SrLa3VO8 (space group Cmcm) was studied in r2SCAN+SOC, where its spin-splitting energy ΔE (VB) equals 0.00 meV, its k-linear spin-splitting coefficient of the valence band equals 0.00 eV Å, its spin splitting of the conduction band equals 0.00 meV and its spin-splitting coefficient αCB equals 0.00 eV Å.
Within GW (G₀W₀@r2SCAN), K2TcCl6 (space group Fm-3m) is found to have a theoretical bandgap of 3.55 eV.
Within r2SCAN, Y2InPb3 (space group Cmmm) is found to have a color coordinate L* of 82, a CIE 1976 a* coordinate of 1, a colour coordinate b* of 0.00 and a CIE 1976 a,b chroma of 1.
CaPd2 (space group P6_3/mmc) was studied in r2SCAN, where its plasma frequency ωp equals 3.01 eV, its Fermi-surface rms average of vF equals 4.63 ×10⁵ m/s, its ρλ equals 26.3 ×10⁻¹⁶ Ω m², its ωp,min equals 2.47 eV, its ωp,max equals 3.25 eV and its resistivity–mean free path product along the best axis equals 23.1 ×10⁻¹⁶ Ω m².